Compound, System, Theory, Remark, Result
a-GaZnO (Ga:Zn = 5:1), "Ga atom (bonded to 4 O; 3.91 Å from the defect) at interstitial H (charge -1; as H on metal; nearest metals Ga at 1.6 Å, Ga at 2.3 Å, Ga at 2.6 Å, Ga at 3.0 Å and Ga at 3.2 Å)", r²SCAN, such values missed their lab check; a learned potential made the glass; usually not the lowest form at this charge, quadrupole coupling C_Q of ⁷¹Ga -20.4 MHz; field-gradient asymmetry η 0.23
amorphous In-Ga-Zn oxide (In:Ga:Zn = 2:3:1), "Ga atom (bonded to 5 O; 3.98 Å from the defect) at interstitial H (charge -1; as H on metal; nearest metals Ga at 1.7 Å, Zn at 1.8 Å, Ga at 2.7 Å, Ga at 3.1 Å and In at 3.2 Å)", HSE06 on r²SCAN geometries, "such values missed their lab check; a learned potential made the glass; usually not the lowest form at this charge; the sign means little, as η is near 1", quadrupole coupling C_Q of ⁷¹Ga 7.1 MHz
amorphous InGaZnO₄ with a low mass density of 4.75 g cm⁻³, "Ga atom (bonded to 4 O; 3.22 Å from the defect) at an O vacancy holding two H (charge 0; as two H on metals; the missing O was bonded to 2 In, 1 Ga and 1 Zn; nearest metals In at 2.0 Å, Ga at 2.3 Å, Zn at 2.6 Å, In at 2.6 Å and Zn at 3.5 Å)", r²SCAN, such values missed their lab check; a learned potential made the glass; includes a lasting rearrangement of the glass, quadrupole coupling C_Q of ⁷¹Ga 19.8 MHz; field-gradient asymmetry η 0.62
a-GaZnO (Ga:Zn = 1:2), "Ga atom (bonded to 4 O; 3.09 Å from the defect) at an O vacancy with one H 2.4 Å away (charge -1; as H on metal; the missing O was bonded to 1 Ga and 3 Zn; the metals nearest to the vacant site are Zn at 1.6 Å, Ga at 1.8 Å, Zn at 2.0 Å, Zn at 2.5 Å and Zn at 3.5 Å)", HSE06 on r²SCAN geometries, "such values missed their lab check; a learned potential made the glass; metals trap two of the electrons, and in HSE06 such forms are almost never as stable as charge +1", quadrupole coupling C_Q of ⁷¹Ga 18.6 MHz
a-Ga₂O₃, "Ga atom (bonded to 4 O at 1.83 to 1.88 Å) (the lower in coupling of 2 such), quenched sample no. 5, free of defects", r²SCAN, such values missed their lab check; a learned potential made the glass, quadrupole coupling C_Q of ⁷¹Ga 10.1 MHz; field-gradient asymmetry η 0.79
non-crystalline In–Ga–Zn oxide with [In]:[Ga]:[Zn] = 1:4:1, "Ga atom (bonded to 4 O; 3.95 Å from the defect) at interstitial H (charge -1; as H on metal; nearest metals Zn at 1.7 Å, Zn at 1.7 Å, Ga at 2.6 Å, Ga at 3.1 Å and In at 3.3 Å)", r²SCAN, such values missed their lab check; a learned potential made the glass; usually not the lowest form at this charge, quadrupole coupling C_Q of ⁷¹Ga -19.2 MHz; field-gradient asymmetry η 0.70
amorphous In-Ga oxide (In:Ga = 1:2), "Ga atom (bonded to 4 O; 2.79 Å from the defect) at an O vacancy holding two H (charge +2; as one H on metal and a hydroxyl; the missing O was bonded to 3 Ga; nearest metals Ga at 1.8 Å, Ga at 2.3 Å, Ga at 2.7 Å, Ga at 3.0 Å and Ga at 3.0 Å)", HSE06 on r²SCAN geometries, such values missed their lab check; a learned potential made the glass, quadrupole coupling C_Q of ⁷¹Ga -20.5 MHz
amorphous In-Ga oxide (In:Ga = 1:1), "Ga atom (bonded to 4 O; 3.96 Å from the defect) at two interstitial H from a split H2 (charge 0; as one H on metal and a hydroxyl; the metals nearest to either H are In at 1.8 Å, Ga at 2.3 Å, In at 2.7 Å, In at 2.7 Å and In at 2.8 Å)", r²SCAN, such values missed their lab check; a learned potential made the glass, quadrupole coupling C_Q of ⁷¹Ga 13.5 MHz; field-gradient asymmetry η 0.82
non-crystalline In–Ga–Zn oxide with [In]:[Ga]:[Zn] = 3:2:1, "Ga atom (bonded to 4 O; to 5 O without the defect; 3.30 Å from the defect) at interstitial H (charge -1; as a hydroxyl; nearest metals Ga at 2.3 Å, Ga at 2.5 Å, In at 2.6 Å, In at 3.1 Å and In at 3.2 Å)", HSE06 on r²SCAN geometries, "such values missed their lab check; a learned potential made the glass; metals trap two of the electrons, and in HSE06 such forms are almost never as stable as charge +1; includes a lasting rearrangement of the glass", quadrupole coupling C_Q of ⁷¹Ga -18.2 MHz
a-GaZnO (Ga:Zn = 2:1), "Ga atom (bonded to 4 O at 1.79 to 1.92 Å) (the higher in coupling of 2 such), quenched sample no. 7, free of defects", r²SCAN, "such values missed their lab check; a learned potential made the glass; the sign means little, as η is near 1", quadrupole coupling C_Q of ⁷¹Ga -20.3 MHz; field-gradient asymmetry η 0.95
a-GaZnO (Ga:Zn = 1:1), "Ga atom (bonded to 4 O; 3.66 Å from the defect) at interstitial H (charge -1; as a hydroxyl; nearest metals Ga at 2.5 Å, Zn at 2.6 Å, Zn at 2.7 Å, Ga at 2.7 Å and Ga at 3.6 Å)", r²SCAN, such values missed their lab check; a learned potential made the glass; metals trap two of the electrons; includes a lasting rearrangement of the glass, quadrupole coupling C_Q of ⁷¹Ga 26.4 MHz; field-gradient asymmetry η 0.54
amorphous In-Ga oxide (In:Ga = 1:5), "Ga atom (bonded to 4 O; 3.55 Å from the defect) at interstitial H (charge +1; as a hydroxyl; nearest metals Ga at 2.3 Å, In at 2.6 Å, Ga at 2.7 Å, In at 2.9 Å and In at 2.9 Å)", HSE06 on r²SCAN geometries, such values missed their lab check; a learned potential made the glass, quadrupole coupling C_Q of ⁷¹Ga 33.7 MHz
amorphous In-Ga-Zn oxide (In:Ga:Zn = 3:1:2), "Ga atom (bonded to 4 O; 3.77 Å from the defect) at interstitial H (charge -1; as H on metal; nearest metals Zn at 1.6 Å, Zn at 1.8 Å, Zn at 3.0 Å, Zn at 3.6 Å and Ga at 3.7 Å)", HSE06 on r²SCAN geometries, such values missed their lab check; a learned potential made the glass; usually not the lowest form at this charge; includes a lasting rearrangement of the glass, quadrupole coupling C_Q of ⁷¹Ga 12.5 MHz
non-crystalline In–Ga–Zn oxide with [In]:[Ga]:[Zn] = 1:3:6, "Ga atom (bonded to 4 O; 3.54 Å from the defect) at an O vacancy with one H 3.7 Å away (charge -1; as H on metal; the missing O was bonded to 1 Ga and 3 Zn; the metals nearest to the vacant site are Ga at 1.3 Å, Ga at 1.7 Å, Zn at 2.3 Å, Zn at 3.3 Å and Zn at 3.4 Å)", LAK on r²SCAN geometries, "such values missed their lab check; a learned potential made the glass; metals trap two of the electrons, and in HSE06 such forms are almost never as stable as charge +1; the sign means little, as η is near 1", quadrupole coupling C_Q of ⁷¹Ga -13.6 MHz
non-crystalline In–Ga–Zn oxide with [In]:[Ga]:[Zn] = 1:1:2, "Ga atom (bonded to 4 O; 2.69 Å from the defect) at interstitial H (charge -1; as a hydroxyl; nearest metals Zn at 2.5 Å, Ga at 2.5 Å, Zn at 2.6 Å, Ga at 2.7 Å and Zn at 2.8 Å)", HSE06 on r²SCAN geometries, "such values missed their lab check; a learned potential made the glass; metals trap two of the electrons, and in HSE06 such forms are almost never as stable as charge +1; includes a lasting rearrangement of the glass", quadrupole coupling C_Q of ⁷¹Ga 22.9 MHz
a-InGaO (In:Ga = 2:1), "Ga atom (bonded to 4 O; 3.95 Å from the defect) at an O vacancy holding one H (charge +1; as H on metal; the missing O was bonded to 4 In; nearest metals In at 2.1 Å, In at 2.1 Å, In at 2.4 Å, In at 2.5 Å and Ga at 3.4 Å)", HSE06 on r²SCAN geometries, such values missed their lab check; a learned potential made the glass, quadrupole coupling C_Q of ⁷¹Ga -25.0 MHz